Computed values

Q: What does r2SCAN+rVV10 give for sellaite (MgF2)?
A: The K_0 is 108 GPa.
When it is measured, the bulk modulus is 97.1 GPa (rutile, single crystal, 298 K, isothermal, K' fixed at 5.1, X-ray diffraction compression).

Q: What does DFT (r2SCAN) give for Zn2Sn5P8 (P-42m, no. 111)?
A: The r2SCAN high-frequency relative permittivity is 11.42.

Q: What does DFT (r2SCAN) give for Ba2PtAu2 (Amm2, no. 38)?
A: The K_0 is 46 GPa.

Q: What does hybrid DFT (HSE06) give for SrC2 (C2/m)?
A: The electron Fermi-surface complexity factor calculated with the HSE06 hybrid functional is 2.5, the HSE06 electron effective mass along the lightest direction is 0.41 m_0, the m_e* (HSE06, heaviest direction) is 0.64 m_0, the minimum vertical separation between the two lowest conduction bands near the CBM (HSE06) is 2.36 eV, the assured electron complexity factor (HSE06) is 2.5 and the assured HSE06 electron DOS effective mass is 0.97 m_0.

Q: What does DFT (r2SCAN) give for interstitial H (H_i) in ScTiC2 (I4_1/amd, no. 141) (remark: in a cell of 16 atoms)?
A: The binding energy of an extra hydrogen atom to the host lattice is 0.20 eV and the ΔV on adding one H atom is 2.5 Å3.

Task: estimate the DFT (r2SCAN) result for W10Ge2C9 (P-6m2, no. 187).
Answer: mean atomic volume 11 A^3/atom

Q: What does r2SCAN+rVV10 give for the (0001) surface of BSCl (P3m1)?
A: The surface energy is 0.1 J/m².

Task: estimate the the study of a defect (r2SCAN, against HSE06's band edges) result for interstitial Cl in MgHfO3 (R3c).
Answer: defect formation energy at mid-gap under the most favorable growth conditions 5.04 eV and E_f(Cl_i) at E_F = E_VBM + E_g/2 with μ_Cl at its elemental value 3.84 eV

Task: estimate the DFT (r2SCAN) result for W2Co3Ru3 (Pm).
Answer: theoretical density 13.66 g cm⁻³, E_coh per atom 6.10 eV per atom and density of states at the Fermi energy 0.486 per eV per atom

Task: estimate the hybrid DFT (HSE06) result for Pb2Sn5O14 (P42/mnm).
Answer: computed electronic band gap 1.8 eV

Task: estimate the DFT (r2SCAN) result for CsCl-type CoSi(110).
Answer: surface energy 1.0 J/m²

Task: estimate the DFT (r2SCAN) result for Sc2Zr3HgB8Bi (P3m1, no. 156).
Answer: ΔE_f -0.9 eV per atom

Task: estimate the DFT (PBEsol) result for A15 V3Sb(110).
Answer: surface energy 2.4 J/m²

Q: What does DFT (r2SCAN) give for ZrAl (R-3m)?
A: The mean formation energy of a set of vacancies is 1.99 eV.

Q: What does DFT (r2SCAN) give for SrLa3Ta2V2O12 (P1, no. 1)?
A: The ΔE_f is -3.2 eV per atom.

Task: estimate the DFT (r2SCAN) result for ZrPdZn (P6_3/mmc, no. 194).
Answer: magnetic moment per atom 0.0 μ_B/atom

Q: What does r2SCAN+rVV10 give for Ba2Th3As3S2 (I4/mmm, no. 139)?
A: The ΔE_f is -1.9 eV per atom.

Task: estimate the DFT (r2SCAN) result for Ge3Se4 (C2/m).
Answer: shear modulus of elasticity 24 GPa and Young's modulus 62 GPa

Task: estimate the r2SCAN+rVV10 result for Sc20O19 (I4/m, no. 87).
Answer: shear modulus of elasticity 109 GPa and Young's modulus 273 GPa

Q: What does r2SCAN+rVV10 give for NaSnSi3P4 (C2/m, no. 12)?
A: The Wulff-averaged surface energy is 0.38 J/m², the Wulff area fraction of the main facet family is 41 %, the flatness of the equilibrium crystal habit is 1.27, the elongation of the equilibrium morphology is 2.53, the Wulff shape sphericity Ψ is 0.78 and the formation energy of a 5 nm nanoparticle is -0.181 eV per atom.

Task: estimate the r2SCAN, against HSE06's band edges result for Na substituting for Mg (Na_Mg) in K2MgTe2 (Ibam, no. 72).
Answer: acceptor level above the VBM 0.79 eV and deepest defect level measured from the nearest band edge 0.79 eV

Q: What does r2SCAN+rVV10 give for K2SbOF5 (Cm, no. 8)?
A: The theoretical density is 3.86 g cm⁻³, the decomposition energy ΔE_d (compound minus competing phases) is 16 meV per atom and the E_coh per atom is 4.00 eV per atom.

Task: estimate the r2SCAN+rVV10 result for Ca3Mg2As2Te2 (P-3m1).
Answer: shear modulus of elasticity 34 GPa and Young's modulus 82 GPa

Q: What does r2SCAN+U give for Ba15EuNi16O32 (Pm, no. 6) (remark: the magnetic order is undecided)?
A: The magnetic moment per atom is 0.1 μ_B/atom.